Calculated properties

## TaNaS$_3$ (#161)
MACE-MPA-0+D3(BJ) (machine-learned potential) results
remark: doubtful: the cell is unstable against strain in DFT
elastic modulus C$_{11}$: 92.25 GPa
elastic modulus C$_{12}$: 64.69 GPa
elastic modulus C$_{13}$: 41.37 GPa
elastic modulus C$_{33}$: 80.78 GPa
elastic modulus C$_{44}$: -7.47 GPa

## Ni$_2$Ir$_3$CoSi$_3$ (#156)
MACE-MPA-0 (machine-learned potential) results
elastic modulus C$_{11}$: 273.4 GPa
elastic modulus C$_{12}$: 210.3 GPa
elastic modulus C$_{13}$: 160.2 GPa
elastic modulus C$_{33}$: 226.1 GPa
elastic modulus C$_{44}$: -39.21 GPa

## Ga$_3$NSb$_2$ (#119)
MACE-MPA-0 (machine-learned potential) results
remark: doubtful: it relaxed to a cell whose proportions differ from the given one's by over 8%
elastic modulus C$_{11}$: 58.79 GPa
elastic modulus C$_{12}$: 63.10 GPa
elastic modulus C$_{13}$: 54.20 GPa
elastic modulus C$_{33}$: 93.83 GPa
elastic modulus C$_{44}$: 26.40 GPa

## Al$_4$CoTi (#166)
PET-OMat-S (machine-learned potential) results
elastic modulus C$_{11}$: 69.84 GPa
elastic modulus C$_{12}$: 84.74 GPa
elastic modulus C$_{13}$: 84.54 GPa
elastic modulus C$_{33}$: 140.6 GPa
elastic modulus C$_{44}$: 81.54 GPa

## Hg$_2$AsI (#156)
PET-OMat-S (machine-learned potential) results
elastic modulus C$_{11}$: 21.65 GPa
elastic modulus C$_{12}$: 45.56 GPa
elastic modulus C$_{13}$: 24.36 GPa
elastic modulus C$_{33}$: 70.08 GPa
elastic modulus C$_{44}$: -11.30 GPa

## Pd2GeSi (P4/mmm)
SevenNet-l3i5 (machine-learned potential) results
remark: doubtful: it relaxed to a cell whose proportions differ from the given one's by over 8%
elastic modulus C$_{11}$: 135.3 GPa
elastic modulus C$_{12}$: 147.6 GPa
elastic modulus C$_{13}$: 139.2 GPa
elastic modulus C$_{33}$: 151.5 GPa
elastic modulus C$_{44}$: -2.66 GPa

## PtCo (#221)
MEAM (force field) results
remark: doubtful: the cell is unstable against strain in DFT
elastic modulus C$_{11}$: -308.4 GPa
elastic modulus C$_{12}$: 441.7 GPa
elastic modulus C$_{44}$: 175.2 GPa

## tantalum (#225)
GGA-PBE results
remark: doubtful: the cell is unstable against strain in DFT
elastic modulus C$_{11}$: 115.6 GPa
elastic modulus C$_{12}$: 226.5 GPa
elastic modulus C$_{44}$: 64.55 GPa

## Ge$_2$SbAlTe$_5$ (#156)
LDA results
remark: doubtful
elastic modulus C$_{11}$: 30.72 GPa
elastic modulus C$_{12}$: 92.70 GPa
elastic modulus C$_{13}$: 28.60 GPa
elastic modulus C$_{33}$: 57.59 GPa
elastic modulus C$_{44}$: -126.0 GPa

## Mn (Im-3m)
CHGNet 0.3.0 (machine-learned potential) results
remark: not the ground state
elastic modulus C$_{11}$: 141.0 GPa
elastic modulus C$_{12}$: 151.4 GPa
elastic modulus C$_{44}$: 49.87 GPa

## double perovskite cesium silver indium bromide, at the lattice parameters of Cs$_2$AgBiBr$_6$
PET-OMat-S (machine-learned potential) results
elastic modulus C$_{11}$: -14.74 GPa
elastic modulus C$_{12}$: 27.75 GPa
elastic modulus C$_{44}$: 6.90 GPa

## Li4NBr (P-43m)
GGA-PBEsol results
remark: doubtful: the cell is unstable against strain in DFT
elastic modulus C$_{11}$: 16.16 GPa
elastic modulus C$_{12}$: 22.73 GPa
elastic modulus C$_{44}$: 5.98 GPa